Computed values

When the reaction SiH2Cl2(g) + H* → SiH2Cl* + HCl(g) (exchange with a surface group; the molecule's Cl atom bonds to the surface group's H atom, and the rest of the molecule stays on the surface) at a surface N adatom on GaN(0001)-2×2, N adatom structure, H-covered (1.05 nm² surface cell) is calculated with r²SCAN+rVV10 (remark: not checked against measurements), the adsorption energy before reaction (negative if bound) is -0.37 eV, the energy of reaction between isolated reactants and isolated products is -0.11 eV, the reaction energy excluding product desorption (separated reactants to adsorbed products) is -0.55 eV and the energy cost of desorbing the gaseous product from the surface is 0.44 eV. We ran r²SCAN+rVV10 on Mg_5/Ge(100)-p(2×2), clean, asymmetric dimers (most stable structure located, not reacted with the substrate) (remark: this method missed its lab check; an atom lies within the surface; a larger cell may hold a lower, longer shape; the flat form isn't level) and found that its binding energy per atom relative to isolated adatoms (positive = bound) is 0.17 eV, its E_f/atom, referenced to the bulk metal is -0.28 eV, its per-atom atomization energy of the supported cluster, to free atoms and the bare surface is 2.10 eV and its energy cost of dividing into two surface-bound clusters with 3 and 2 atoms is 0.50 eV. When a Ti atom (bonded to 3 O at 1.90 to 2.24 Å and 4 N at 2.01 to 2.64 Å; bonded to the added O; 0.5 Å outside the electrode's outer plane) at O on N's site (in the electrode's outer plane) in a stack of amorphous ZrO₂ layer between (001)-oriented TiN electrodes with an additional 5.2 oxygen atoms per square nanometre is calculated with r2SCAN (remark: one small model of the interface), the Bader charge on Ti in the ground state is 2.12 e. When the Zn(Ta) defect in rock-salt tantalum carbide (#225) is calculated with PBEsol (remark: not checked against measurements), the trace of the relaxation volume tensor is -0.5 Å³, the slope of the defect formation energy versus biaxial strain in the (001) plane (tensile positive) is 16 meV/% and the dE_f/dε (uniaxial stress ∥ [100], tensile ε > 0) is 7 meV/%. When an O atom (bonded to 1 Ga and 2 Zn at 1.88 to 1.96 Å) in amorphous Ga-Zn mixed oxide with a molar Ga-to-Zn ratio of 1:1 (sample 4, generated by quenching, no defect introduced) is calculated with LAK on r²SCAN geometries (remark: such values missed their lab check; a learned potential made the glass), the ¹⁷O quadrupolar coupling constant C_Q is 4.19 MHz. When F on O's site next to W on Hf's site in HfZrO4 (Pc) (polar orthorhombic phase, Hf and Zr in alternate (001) planes, charge +1, spin 1, on the O site with 2 Hf and 1 Zr at a mean 2.11 Å, about C1 symmetry, nucleus: O with 1 W at 2.07 Å, 2 Zr at 2.15 to 2.28 Å and 1 Hf at 2.23 Å, 2.07 Å from the atom with the most spin) is calculated with r²SCAN on HSE06 geometries, the Voronoi spin population of the atom is 0.067 electrons. When atomic Rh adsorbed on Rh(111) precovered with 6.0 P per nm² (1.01 nm² cell) is calculated with rev-vdW-DF2 (remark: the surface itself rearranges), the shortest Rh-P distance (adsorbate Rh, surface P) is 2.32 Å and the shortest Rh-Rh bond length at the adsorbate/surface interface is 2.67 Å. We ran PBEsol on rescaled r²SCAN geometries on an extra O atom in amorphous Ta39Al14N47 (in one cell, at the highest saddle of the easiest endless path, with nearby atoms Al 1.90, Al 1.94, Ta 1.99 Å away, without zero-point energy) (remark: not checked against measurements; an unconverged hop may be higher; for H in metallic glasses such barriers are mostly above the measured ones; a learned potential made the glass) and found that its overall activation barrier per atom for permeation from triplet O₂ in the gas phase is -2.21 eV. We ran r²SCAN + T-matrix and Boltzmann transport on Se on O's site in bixbyite In2O3 (Ia-3) (charge +4, Se relaxed off the site, like an interstitial beside a vacancy, no free-carrier scattering, 1e20 defects/cm³) (remark: this method missed its lab check on dopants that give free carriers) and found that its κ_lat at room temperature with the defects modeled as pure mass disorder is 13.0 W/m-K. We ran r2SCAN on the C(Al)–Cl(O) pair in alpha-alumina (charge 0, C1 symmetry, local vibrational mode: the 2nd highest of 2, an asymmetric O-C-O stretch) (remark: its lab check passed, but had no case like this) and found that its vibrational frequency in the harmonic approximation is 964 1/cm, its harmonic vibrational wavenumber after ¹²C → ¹³C isotopic substitution of the defect's C is 944 1/cm and its harmonic vibrational frequency with ¹⁸O substituted for ¹⁶O at an O site 1.41 Å from the defect C atom is 954 1/cm. We ran r2SCAN on a Ga atom (bonded to 4 O; 3.06 Å from the defect) at an O vacancy holding one H (charge -1; as H on metal; the missing O was bonded to 1 In and 2 Ga; nearest metals Ga at 1.7 Å, In at 1.8 Å, Ga at 2.2 Å, Ga at 3.2 Å and Ga at 3.3 Å) in amorphous In-Ga mixed oxide with a molar In-to-Ga ratio of 1:5 (remark: such values missed their lab check; a learned potential made the glass; metals trap two of the electrons, and in HSE06 such forms are almost never as stable as charge +1) and found that its ⁷¹Ga NMR quadrupolar coupling parameter C_Q is -8.3 MHz and its electric field gradient asymmetry parameter is 0.13. We ran CCSD(T)//ωB97X-D3(BJ) on gaseous GaCl2(OiPr) (name: dichloro(isopropoxo)gallium) (remark: not checked against measurements) and found that its vertical IE is 10.61 eV, its vertical electron affinity is 0.16 eV, its adiabatic electron affinity EA_ad is 1.47 eV and its anion vertical detachment energy is 2.99 eV. We ran PBEsol ΔSCF on r²SCAN+rVV10 geometries on a Ga atom (bonded to 2 C, and to N of the surface) of intact adsorbed GaEt3 on pristine β-Si₃N₄(0001) (0.67 nm⁻² coverage) (remark: its lab check passed, but had no case like this; the surface is metastable, as it has a lower form; partly dissociated, with a bond stretched by over 18%; its calibration, in a metal, may not carry over; at best metastable, as a reacted form is lower) and found that its Ga 2p3/2 core ionization energy (relative to the vacuum level of the surface with no adsorbate, calibrated using one experimental peak) is 1123.16 eV. When the reaction Ni(EtCp)2* → Ni(cyclo[C(CHCH3)CHCHCHCH])(EtCp)* + H* on Al/Ni-terminated NiAl(110) precovered with 2.4 (EtCp) per nm² (surface cell area 1.64 nm²) is calculated with harmonic transition-state theory on RPBE//rev-vdW-DF2 (remark: the barrier may be too high, as the path starts above the reactants' lowest state; the layer rearranges into a higher form than its reference, and a lower one may exist; the search may have missed a lower arrangement of the layer; may be too fast, as any rise to the separated fragments isn't counted; the reactant is unbound in this method, so this means little), the log10 of the rate constant of the forward reaction in s⁻¹ at 200 °C is -15.2, the log10 of the rate constant of the forward reaction in s⁻¹ at 300 °C is -10.4 and the log10 of the rate constant of the forward reaction in s⁻¹ at 400 °C is -7.0. We ran harmonic transition-state theory on RPBE//rev-vdW-DF2 on the elementary step MoNF₅* + H* → MoNF₄* + HF* on β-Mo₂N(001) with mixed Mo/N termination (remark: the program warned about an electronic state; the path's real top is probably higher; only an estimate, as no saddle converged) and found that its log10 k_fwd (s⁻¹ per site, unit coverages) at 200 °C is -1.1, its log10 k_fwd (s⁻¹ per site, unit coverages) at 300 °C is 1.4, its log10 k_fwd (s⁻¹ per site, unit coverages) at 400 °C is 3.1 and its log₁₀(k_−1/s⁻¹), reverse step, per site with θ = 1 for each reacting adsorbate, T = 300 °C is -2.7. We ran rev-vdW-DF2 on the band of the bend of SiH bonded to two Cl and Ge (the higher in wavenumber of 2 such; one mode per cell) at the reacting site after the step SiH2Cl2(g) → SiHCl2* + H* (at the two atoms of one dimer (bare Ge and bare Ge)) on bare Si(001)-2×1 (cell area 2.4 nm²) (remark: not checked against measurements; the product may have lower forms) and found that its infrared intensity I_⊥ (per cell, field perpendicular to the surface plane) is 0.4 km/mol. We ran HISS on an interstitial O₂ molecule in a-InZnO with In:Zn = 2:1 (at a site beside a void where it rests at charge 0 as a triplet O2 molecule, with O bonded to Zn at 2.45 Å, and O bonded to In at 2.59 Å, Fermi level at the conduction band minimum, against O2 gas) (remark: a learned potential made the glass; not checked against measurements, and a related check on crystals missed; without dispersion; one site in one model; includes a lasting rearrangement of the glass) and found that its ΔE_f (charge -1) is 0.47 eV. When one impact of a neutral 50 eV Ar atom on AlN(0001) surface with NH₂ on 75 % of the outermost Al atoms and NH₃ on the remaining 25 % (normally incident, straight-line path 0.88 Å from one H at a height of 0.5 Å above the top and 0.77 Å from a second H at a height of 0.3 Å above the top, T_s = 0 K, depth positive into the host from its highest atom, negative above) is calculated with r²SCAN molecular dynamics (remark: one trajectory, not a mean), the slab kinetic energy at 250.6 fs is 12.50 eV and the slab kinetic energy at 290.9 fs is 15.50 eV. When the metathesis reaction BHBr₂ + SiH₄ → BH₂Br + SiH₃Br in the gas phase is calculated with transition-state theory with Eckart tunneling on PW6B95-D3(BJ)//ωB97X-D3(BJ) (remark: not checked against measurements), the log10 of the high-pressure-limit rate constant (cm³ molecule⁻¹ s⁻¹) at 100 °C is -22.1, the log10 of the high-pressure-limit rate constant (cm³ molecule⁻¹ s⁻¹) at 200 °C is -20.2, the log10 of the high-pressure-limit rate constant (cm³ molecule⁻¹ s⁻¹) at 300 °C is -19.0 and the log10 of the high-pressure-limit rate constant (cm³ molecule⁻¹ s⁻¹) at 400 °C is -18.1. When As_Al at the As core of the 90° Shockley partial dislocation in AlAs (aluminum arsenide) (#216) (Burgers vector 1/6⟨112⟩, line along ⟨110⟩, glide plane (111), core structure: glide set, with the double-period reconstruction, one defect per 16.1 Å of line) is calculated with r2SCAN (remark: this method missed its lab check in Si), the segregation energy to the dislocation with E_F at VBM + 0.78 eV, sign chosen so that positive means attraction is 0.93 eV and the segregation energy to the dislocation with E_F at VBM + 1.18 eV, sign chosen so that positive means attraction is 1.63 eV. When rutile TiO₂ with 1 Ti replaced by Ga and 1 by Sb in a supercell of 16 formula units (lowest-energy ordering among those sampled, stress-free, SG Fmm2, parent rutile axes labelled so that a ≤ b) is calculated with PBEsol (remark: not checked against measurements; its symmetry isn't settled), the unit-cell dimension a is 4.600 Å, the cell parameter along the b axis is 4.600 Å, the c-axis length is 2.953 Å, the formula unit volume V_fu is 31.23 Å³ and the max(abs(α − 90°), abs(β − 90°), abs(γ − 90°)) is 0.1 degrees. We ran binary-encounter-Bethe (BEB) theory on G0W0 levels//ωB97X-D3(BJ) on gaseous Al(SH) (name: (sulfanyl)aluminium) (remark: not checked against measurements) and found that its total ionisation cross section σ_ion for 10 eV electrons is 0.436 Å², its total ionisation cross section σ_ion for 12 eV electrons is 1.42 Å², its total ionisation cross section σ_ion for 15 eV electrons is 3.00 Å², its total ionisation cross section σ_ion for 20 eV electrons is 5.16 Å², its total ionisation cross section σ_ion for 30 eV electrons is 7.42 Å² and its total ionisation cross section σ_ion for 50 eV electrons is 8.45 Å². We ran RPBE ΔSCF on r²SCAN+rVV10 geometries on a Ta atom (in C8H24N4Ta; bonded to 4 N, and to Cu of the surface) of the adsorbed product of the step Ta(NMe2)5 → Ta(NMe2)4* + NMe2* on bare Cu(111) (coverage 1.14 per nm²) (remark: its lab check passed, but had no case like this; its calibration, in a metal, may not carry over; the product may have lower forms; less sure for a transition metal in a compound) and found that its Ta 4f7/2 core-level binding energy (CLBE, Fermi-level reference, aligned to one measured peak) is 24.72 eV. We ran r²SCAN+rVV10 with HSE06 band edges on the Zn(Ge) defect in Ge₄Se₃S (#2) (ordered alloy, 2i site coordinated by 1 S and 2 Se, average bond length 2.53 Å, elemental reservoirs) (remark: not checked against measurements) and found that its defect formation energy E^f for a mid-gap Fermi level is -0.43 eV and its q minimizing the formation energy E_f(q) at E_F = E_g/2 above the VBM is 0.00 e.